{"formula": "elementary step CH2NH* → CH2* + NH* over Al/Cu-terminated CuAl2(101) (θ phase)", "xc": "rev-vdW-DF2", "C-N distance in the transition state (breaking bond) [Å]": 2.01, "magnitude of the transition state's imaginary frequency (rigid slab) [cm-1]": 453, "net Bader charge on the adsorbate in the transition state [e]": -1.72, "zero-point correction to the forward barrier [eV]": -0.11}